Within transition-state theory on r2SCAN+rVV10, a single P adatom on Ru(0001) (remark: this method missed its lab check on barriers) is found to have a rate per path of hopping in the easiest direction (25 °C) of 31000 s⁻¹, a rate per path of hopping in the easiest direction (100 °C) of 1.4e+06 s⁻¹, a rate per path of hopping in the easiest direction (250 °C) of 1.2e+08 s⁻¹ and a rate per path of hopping in the easiest direction (400 °C) of 1.3e+09 s⁻¹.